Simulation summary

| Formula | Symmetry | System | Theory | Remark | Conduction band minimum below the vacuum level [eV] | experiment |
|---|---|---|---|---|---|---|
| ordered Hf0.6Zr0.4Se2 | - | two-dimensional structure | MS1 | - | 5.00 | - |
| CNaNpO5 | Pmn2_1, no. 31 | (1 0 0) facet, 4.9 Å thin film | DFT (PBEsol) | - | 3.09 | - |
| SnGe4Si | I-4m2 | (100) surface, 4.1 Å film, hydrogen-capped | hybrid DFT (HSE06) | - | 2.86 | - |
| InAl2AsSb2 | Imm2 | (100) surface, 10.8 Å film | DFT (r2SCAN) | - | 4.14 | - |
| Sr2CoReO6 | P21/c | (010) surface, 11.0 Å film | DFT (r2SCAN) | not the ground state; doubtful | 4.41 | - |
| CdTe | Pnma | (010) surface, 9.5 Å film | DFT (r2SCAN) | - | 3.55 | CdTe (zinc blende, F-43m): electron affinity 4.28 eV (300 K) |
| Cd2HgS2Te | I-4m2, no. 119 | (1 0 0) facet, 4.3 Å thin film | DFT (PBEsol) | - | 4.12 | - |
| Br4Cl2HfIn2 | C2/m, no. 12 | (0 0 1) facet, 11.9 Å thin film | HLE17 | - | 4.94 | - |
| francium magnesium fluoride Fr2MgF4 | I4/mmm, no. 139 | (1 0 0) facet, 4.2 Å thin film | hybrid DFT (HSE06) | - | 0.99 | - |
| ordered Cd0.2Zn0.8Se0.2Te0.8 | Imm2, no. 44 | (1 0 0) facet, 8.6 Å thin film | DFT (r2SCAN) | - | 3.42 | - |
| calcium magnesium arsenide CaMg5As4 | P-3m1, no. 164 | (11-20) facet, 8.6 Å thin film | hybrid DFT (HSE06) | - | 3.17 | - |
| strontium gold bismuth selenide SrAuBiSe3 | P2_1/m, no. 11 | (0 1 0) facet, 12.2 Å thin film | HISS | - | 4.06 | - |
| ordered GaP0.75Sb0.25 | Cm, no. 8 | (0 1 0) facet, 5.9 Å thin film | AM05 | - | 4.71 | - |
| Pt3S2Se2Te2 | - | two-dimensional structure | DFT (r2SCAN) | - | 4.42 | - |
| calcium lead telluride CaPb2Te3 | Immm, no. 71 | (0 1 0) facet, 6.4 Å thin film | DFT (r2SCAN) | - | 2.92 | - |
| SrCu2Sn | R-3m | (11-20) surface, 4.4 Å film | DFT (PBEsol) | - | 3.25 | - |